Calculated properties

| Crystal | Space group | System | Theory | Remark | Result |
|---|---|---|---|---|---|
| Hf5Cr3Zn4N4 | Cm | - | DFT (r2SCAN) | - | avg. distance from Cr to its 3 NNs 2.092 Å; avg. distance from Hf to its 3 NNs 2.207 Å |
| Au₅Ag₂Cu | No. 139 | - | PET-OMAD-S (machine-learned potential) | - | modulus of rigidity (Hill average) 32.70 GPa; E_VRH 91.21 GPa; elastic tensor component C11 173.3 GPa; elastic tensor component C12 135.0 GPa; elastic tensor component C13 126.6 GPa; elastic tensor component C33 174.7 GPa |
| Fe₇Co | No. 69 | - | DFT-PBEsol | doubtful | volume per atom 10 Å³/atom |
| Al₂GeS | No. 122 | (110) face, 7.9 Å thick | DFT (r2SCAN) | - | average distance from each atom to its closest neighbor 2.374 Å; slab thickness between the outermost nuclei 6.782 Å; minimum interatomic distance 2.321 Å |
| LaPtPdAl₂ | No. 129 | - | DFT (r2SCAN) | - | average DOS within approximately ±0.2 eV of the Fermi level 0.676 states/eV per atom |
| YSc₃Cu₄ | No. 123 | Ta-for-Sc substitution (site 3 of 3), 1 out of 12 | optPBE-vdW | doubtful: it includes the strain energy of another functional's geometry | ΔE_sub 1.4 eV |
| NaAgGa2S4 | I-4 | neutral Ga vacancy (site 1 of 2), 32-atom cell, from the pure elements | DFT (r2SCAN) | - | defect formation energy 5.8 eV |
| MgNiO₃ | No. 62 | (100) face, 10.2 Å thick | hybrid DFT (HSE06) | - | calculated E_g (direct) 1.187 eV |
| W₄RuIr₃ | No. 42 | - | DFT (r2SCAN) | - | volume per atom 15 Å³/atom |
| ScAuO₃ | No. 65 | neutral Sc vacancy defect, pure-element reservoirs, 30-atom supercell | DFT-PBEsol | - | defect formation energy 12.2 eV |
| SrMg₂PtIn | No. 107 | neutral Sr vacancy defect, pure-element reservoirs, 25-atom supercell | WC | doubtful: it includes the strain energy of another functional's geometry | defect formation energy 2.6 eV |
| α-nickel molybdate | - | Zr-for-Mo substitution (site 2 of 2), 1 out of 4 | hybrid DFT (HSE06) | - | ΔE_sub 0.2 eV |
| BaTaO₃ | No. 221 | - | MACE-MPA-0 (machine-learned potential) | - | bulk elastic modulus 162 GPa |
| AuCu₈ | No. 139 | (100) face, 11.6 Å thick | hybrid DFT (HSE06) | doubtful: it includes the strain energy of another functional's geometry | specific surface energy 1.5 J/m² |
| Ga₄Al₄P₇As | No. 160 | Si-for-Al substitution (site 4 of 4), 1 out of 12 | DFT (r2SCAN) | - | cell length a 3.881 Å; unit-cell parameter c 75.70 Å; average nearest-neighbor distance at the 4-coordinate dopant site 2.299 Å; relative variation of the volume per atom -0.610 % |
| Ba2CuO4 | I4/mmm | Au substituting for Cu, 1 in 5 | DFT (r2SCAN) | - | cell length a 4.046 Å; unit-cell parameter c 12.95 Å; average nearest-neighbor distance at the 6-coordinate dopant site 2.037 Å; relative variation of the volume per atom 2.110 % |